Calculated properties

According to PBEsol+SOC, the (11-20) surface of GdGa2 (P6/mmm) (4.2 Å film) has a surface energy σ of 1.36 J m⁻². According to r2SCAN, a (100)-oriented α-HoSF surface (3.7 Å film) has a largest single-site spin moment (m_max) of 3.923 μB. At the HSE06 level, Sn substituting for In (site 3 of 4) in ScIn4AlN6 (P3m1) (1 in 16) shows a calculated largest spacing between adjacent energy levels near the Fermi level of 1.432 eV and a calculated electronic gap between occupied and empty levels of 0.000 eV. According to MACE-MPA-0 (machine-learned potential), V(Se)^{0} in shandite Sn2Co3Se2 (28-atom cell, from the pure elements) has a defect formation enthalpy ΔH_f of 1.70 eV. According to HSE12s, orthorhombic ordered Sr0.5Ca1.5Ge (Pmc2_1) has a calculated minimum direct energy gap of 0.744 eV and a hole effective mass m_h* harmonically averaged over directions of 0.294 m0. At the r2SCAN level, LaCdInGaAl4 (P4mm) shows an E_form of -0.18 eV atom⁻¹. At the LDA level, the (100) surface of RhCo (I41/amd) (7.2 Å film) shows an average DOS within approximately ±0.2 eV of the Fermi level of 1.825 states/eV per atom, a spin polarization around the Fermi energy of -15.39 % and a largest single-site spin moment (m_max) of 1.713 μB. According to MACE-MPA-0 (machine-learned potential), Rb2LiAlH6 (Fm-3m) has a volume per atom of 13.4 Å^3/atom. At the r2SCAN+rVV10 level, a nanosheet of monoclinic Mn2PbBr6 (C2/m) (2 layers) shows a VBM depth below vacuum of 6.68 eV. According to HSE06, Mg substituting for In (2-fold site) in In2SnBi2 (C2/m) (1 in 12) (remark: doubtful) has an average DOS within approximately ±0.4 eV of the Fermi level of 0.407 states/eV per atom. At the LDA level, Se(O) (6-fold site) in rhombohedral TaLi7O6 (R3) (1 in 24) (remark: doubtful: it includes the strain energy of another functional's geometry) shows a substitution energy of 4.89 eV. According to MS-B86bl, monoclinic In8TeSeS2 (Cm) (remark: doubtful: it includes the strain energy of another functional's geometry) has an E_form of -0.20 eV atom⁻¹. At the r2SCAN level, V(La)^{0} in hexagonal Al3Pt2La (P6/mmm) (36-atom cell) shows a mean outward NN displacement Δr around the defect of -0.048 Å and a maximum host-atom displacement Δr_max of 0.206 Å. At the SG4 level, monoclinic SnZn5CaLi5 (Cm) shows an average DOS within approximately ±0.4 eV of the Fermi level of 0.357 states/eV per atom. At the LDA level, P substituting for C in Ti2CO (I41/amd) (1 in 8) shows an average DOS within approximately ±0.4 eV of the Fermi level of 0.410 states/eV per atom. According to optB88-vdW, LaPdSi2 (Cmcm) (remark: doubtful: it includes the strain energy of another functional's geometry) has an E_form of -0.82 eV atom⁻¹. At the r2SCAN level, tetragonal Pt11PdHf2Sc2 (I4/mmm) shows an average DOS within approximately ±0.4 eV of the Fermi level of 0.450 states/eV per atom and an energy relative to the composition-weighted average of ScHfPt6 and ScHfPd6 in their P4/mmm forms of -3.003 meV atom⁻¹. According to optPBE-vdW, monoclinic GaCuPt4 (C2/m) has an average DOS within approximately ±0.2 eV of the Fermi level of 0.480 states/eV per atom. At the PBEsol level, Zn substituting for Ga (7-fold site) in Ca3Ni3Ga8 (P-1) (1 in 16) shows an average DOS within approximately ±0.4 eV of the Fermi level of 0.370 states/eV per atom. According to HSE06, Ru2In3Pb (Fmmm) (remark: doubtful: the cell and its end members may not have kept one structure) has an energy relative to the composition-weighted average of RuIn2 and RuPb2 in their P4/mmm forms of 6.275 meV atom⁻¹. At the MACE-MPA-0 (machine-learned potential) level, a neutral Te-on-Se antisite (site 1 of 2) in PtSeTe (P-3m1) (36-atom cell, from the pure elements) (remark: doubtful: it includes the strain energy of another functional's geometry) shows a defect formation enthalpy ΔH_f of 0.08 eV. According to LDA, Bi(Te) (site 2 of 3) in trigonal NbHf2S3Te3 (P3m1) (1 in 12) (remark: doubtful: it includes the strain energy of another functional's geometry) has a substitution energy of 1.04 eV. According to r2SCAN, HfMo2N3 (P6322) has a lattice parameter along the a axis of 5.055 Å and a length of lattice vector c of 5.738 Å. According to PBEsol, monoclinic Au5Ni13Li2 (C2/m) (middle pair) has an average DOS within approximately ±0.4 eV of the Fermi level of 1.360 states/eV per atom, a spin polarization around the Fermi energy of -47.15 %, a cell spin magnetic moment of 6.07 μB, a largest single-site spin moment (m_max) of 0.488 μB and a pair association energy (negative favors association) of 0.136 eV.